{"compound": "tetragonal AgPd3Mg2", "space_group": "P4/mmm", "method": "r2SCAN", "formation energy [eV per atom]": -0.53}
{"compound": "VPd5Pt4", "space_group": "C2/m", "method": "r2SCAN", "formation energy [eV per atom]": -0.22}
{"compound": "monoclinic GaCuSc4", "space_group": "Cm", "method": "r2SCAN", "formation energy [eV per atom]": -0.31}
{"compound": "tetragonal C4H12Cl2CoN20", "space_group": "P4nc", "method": "r²SCAN+rVV10", "formation energy [eV per atom]": -0.09}